First-principles data

PET-OMat-S+D3(BJ) (machine-learned potential) gives ZnSbI [Cmcm] (remark: without LO-TO splitting) a highest Γ-point phonon frequency of 226 cm⁻¹.
DFT-LDA gives Bi2InSbSe6 [No. 6] a mixing energy relative to BiSbSe3 and BiInSe3 in the P21/m structure of 4.914 meV/atom.